DFT results

formula; space group; system; theory; result
Br₆Cs₂FeSr; #12; -; r2SCAN+U+rVV10; "electron effective mass m_n* (density of states) 14 m_0; effective DOS N_c (T = 300 K) 1.4e+21 cm^-3; energy separation to the next conduction band of the same spin 0.09 eV; effective mass of holes 23 m_0; hole DOS effective mass 13 m_0; effective density of states in the valence band at room temperature 1.1e+21 cm^-3"
Li2H2Te; Immm; -; r2SCAN; "m_h* (∥ a) 0.57 m_0; hole effective mass along the c axis 0.98 m_0; hole effective mass along b 4.5 m_0"
Ga₂In₄Mg₅; #55; -; r2SCAN; formation enthalpy -0.11 eV atom⁻¹
AlGa₂Pt₂; #164; -; r2SCAN; N(E_F) 0.18 per eV per atom
Y2VRu3; P63/mmc; -; r2SCAN; "plasma frequency ω_p 2.59 eV; root mean square (RMS) electron velocity on the Fermi surface 2.72 ×10⁵ m/s; resistivity–mean free path product (ρλ) 21.9 ×10⁻¹⁶ Ω m²; min. plasma freq. 2.51 eV; ħω_p (max) 2.63 eV; figure of merit ρλ along the optimal transport axis 21.4 ×10⁻¹⁶ Ω m²"
BiCoO₆Pd; #163; -; r2SCAN+U; "closest Co–O contact distance 1.89 Å; closest Pd–O contact distance 1.97 Å; closest Bi–O contact distance 2.17 Å"
CrSeBr; Pmmn; -; r2SCAN+rVV10; "effective mass of holes within the layers 0.15 m_0; hole DOS effective mass 0.73 m_0; effective density of states in the valence band at room temperature 1.6e+19 cm^-3; valence-band separation E_v1 − E_v2 within the VBM spin channel 0.14 eV; ΔE to VB top of opposite spin 0.09 eV"
Au₂Cu₈Ga; #2; -; r2SCAN; "Bader partial charge averaged over Cu sites 0.11 e; Bader partial charge averaged over Au sites -0.63 e; Bader partial charge averaged over Ga sites 0.35 e"
CoF₆LiTl; #102; -; r2SCAN+U; formation enthalpy -2.39 eV atom⁻¹
Cr3Al; Fm-3m; -; r2SCAN; "per-atom electron population of the occupied Cr(3d) states 5.1; occupied Cr 3d band center relative to the valence band maximum -2.33 eV; per-atom electron population of the occupied Al(3p) states 2.5; occupied Al 3p band center relative to the valence band maximum -3.19 eV"
FeIr; #62; -; r2SCAN; total magnetic moment per atom 0.00 μB/atom
GaRhTa; #194; -; r2SCAN; formation enthalpy -0.56 eV atom⁻¹
Cl₉Cu₂K₃Mn; #164; -; r2SCAN; average spin moment per Mn atom including induced moments 2.99 Bohr magnetons
Ba2Zn3Al4Si; P-4m2; -; r2SCAN; average interband contribution to Im(ε) in the 800–2500 nm range 35
AsAu₂KS₄; #23; -; r2SCAN+rVV10; "closest As–S contact distance 2.21 Å; closest Au–S contact distance 2.32 Å; closest K–S contact distance 3.32 Å"
KO₁₂PS₂Sb₂; #2; 121Sb Mössbauer effect; r2SCAN; ⟨δ⟩ relative to InSb -7.74 mm/s
Mn₂Pd₆V; #69; -; r2SCAN; N(E_F) 0.35 per eV per atom
NaCuO₂ (sodium cuprate(III)); #12; -; r2SCAN; compression modulus 74 GPa
Cl₈Ga₂LiTl; #148; -; r2SCAN+rVV10; "mean Li Bader volume 3.8 Å3; mean Tl Bader volume 31.9 Å3; mean Ga Bader volume 10.8 Å3; mean Cl Bader volume 29.5 Å3"
BaAu3P; Cmcm; -; r2SCAN; formation enthalpy -0.55 eV atom⁻¹
ErBr₃ (erbium bromide); #12; -; r2SCAN+rVV10; electron effective mass 0.98 m_0
Ba₃F₁₂In₂; #127; -; r2SCAN; "per-atom electron population of the occupied F(2p) states 5.7; occupied F 2p band center relative to the valence band maximum -1.40 eV"
Gd₃NbO₇; #20; -; HSE06; calculated minimum vertical gap between the valence and conduction bands 4.58 eV
B₁₂NaY; #225; -; r2SCAN; "bare intraband plasma frequency ħω_p 1.58 eV; energy of the lowest plasmon mode 0.51 eV; onset of interband transitions 2.19 eV; extent of the optically clear region above the plasmon energy 1.68 eV; total solar absorptance of an opaque surface 72 %; visible transmittance T_vis at a film thickness of 10 nm 58 %"
GaTi4N3; P63/mmc; -; r2SCAN; "electric field gradient (EFG) V_zz at gallium nuclei -14.6 ×10²¹ V/m²; electric field gradient asymmetry η at the gallium nucleus 0.00; Ga quadrupolar coupling constant C_Q (absolute value) 60.3 MHz; highest pure quadrupole resonance frequency of gallium 30.1 MHz"
In₅RhSc₆; #65; -; r2SCAN; average interband contribution to Im(ε) in the 800–2500 nm range 38
Hf₂RuV₂; #139; -; r2SCAN; magnitude of the V spin magnetic moment with spin-orbit coupling 1.81 Bohr magnetons
BaZnNiF7; P21/c; -; r2SCAN+U; "E above hull 14 meV/atom; crystallographic density D_x 5.15 g/cm^3"
Cs₂Se (cesium selenide); #43; -; r2SCAN+rVV10; "m_h* (∥ a) 3.0 m_0; hole effective mass along the c axis 7.7 m_0; hole effective mass along b 13 m_0"
AmEu₃Mn₂O₈; #38; -; r2SCAN+U; N(E_F) 0.82 per eV per atom
Bi₂Cu₂O₄ScSe₂; #139; -; r2SCAN+rVV10; formation enthalpy -1.50 eV atom⁻¹
HoK₃La₂Te₆; #12; -; r2SCAN+rVV10; "per-atom electron population of the occupied Te(5s) states 1.7; occupied Te 5s band center relative to the valence band maximum -9.78 eV; per-atom electron population of the occupied Te(5p) states 4.8; occupied Te 5p band center relative to the valence band maximum -1.38 eV"